[revPBE] tetragonal SnTi2CaO6 (P4/mmm) (remark: doubtful: it includes the strain energy of another functional's geometry): ΔEf = -2.53 eV per atom
[DFT (PBE)] trigonal Na3BrI2 (P-3m1), +3% biaxial strain parallel to (0001): frequency of the lowest Γ-point optical mode (negative values denote imaginary frequencies) = 40.30 cm-1, average electronic part of the relative permittivity = 3.147
[r2SCAN meta-GGA] hexagonal NbTaN2 (P-6m2) (remark: doubtful: it includes the strain energy of another functional's geometry): energy relative to the P-62m ordering = -0.801 meV/atom
[DFT (PBEsol)] chalcopyrite cadmium tin arsenide: unit cell dimension a = 6.108 Å, c-axis lattice parameter = 12.02 Å, ρ = 5.645 g/cc, mean distance to the closest neighbouring atom = 2.628 Å; vs observed: a = 6.089, c = 11.925 Å (chalcopyrite, 298 K), density 5.72 g/cm³ (chalcopyrite)
[GFN1-xTB (tight binding)] Chevrel-phase Mo6NaSe8, at 8 GPa: density of states within about 0.4 eV of the Fermi energy = 0.707 states/eV per atom
[r2SCAN+D4] wurtzite indium(III) phosphide, +2% [0001] uniaxial strain, lateral dimensions fixed (remark: doubtful): average electronic part of the relative permittivity = 9.492; vs observed: unstrained InP (cubic, F-43m): electronic permittivity 9.9
[DFT (PBEsol)] trigonal Al4In2N5P (P3m1), -0.5% biaxial strain parallel to (0001): density of states within about 0.4 eV of the Fermi energy = 0.047 states/eV per atom, strain energy = 0.630 meV/atom, average in-plane stress (tensile positive) = -1.326 GPa
[DFT (PBE)] trigonal ZnPbSSe (P3m1), at the lattice parameters of CdZnSSe: frequency of the lowest Γ-point optical mode (negative values denote imaginary frequencies) = -30.23 cm-1
[r2SCAN meta-GGA] monoclinic CrKP2O7 (C2) (remark: doubtful): hole conductivity effective mass (directional harmonic mean) = 5.210 mₑ
[DFT-LDA] MoCu (P-6m2), on the lattice of MoIr: mean distance to the closest neighbouring atom = 2.719 Å, average distance from the Cu site to its 12 nearest neighbors = 2.732 Å
[r2SCAN meta-GGA] TiSiO4 (P2), -3.6% uniaxial strain along [010] (remark: doubtful): CBM effective mass = 2.00 mₑ
[DFT (PBEsol)] monoclinic Pb4SSeTe2 (Pm) (remark: doubtful: it includes the strain energy of another functional's geometry): ΔEf = -0.38 eV per atom
[PBE+U] AgSbCrO4 (Imma): ΔEf = -1.57 eV per atom
[GFN1-xTB (tight binding)] rhombohedral Cu5AuCl6 (R3): B0 = 56 GPa
[r2SCAN meta-GGA] rhombohedral K2ClBr (R-3m): atomic volume = 33.5 Å3/atom
[HSE06@PBE] trigonal Zn2STe (P3m1), at 0.5 GPa: theoretical energy gap = 1.03 eV; vs observed: ZnS0.5Te0.5 (alloy) at ambient pressure: band gap 2.36 eV